At the r2SCAN level, an O atom (bonded to 4 In; 3.27 Å from the defect) at interstitial H (charge -1; as H on metal; nearest metals In at 1.8 Å, In at 2.1 Å, Zn at 3.0 Å, In at 3.1 Å and In at 3.4 Å) in non-crystalline In–Ga–Zn oxide with [In]:[Ga]:[Zn] = 4:1:1 (remark: not checked against measurements; a learned potential made the glass; usually not the lowest form at this charge; without the cell's charged background, about 0.2 eV higher per unit of positive charge; with the core hole its sign may differ) shows an initial-state O 1s core-level shift (CLS) from the mean O binding energy in the defect-free film of -0.26 eV and an initial-state chemical shift of the O 1s XPS binding energy from the same atom's defect-free value of 0.00 eV.